Ca2NF in Fd-3m; mBJ; calculated E_g^dir 3.770 eV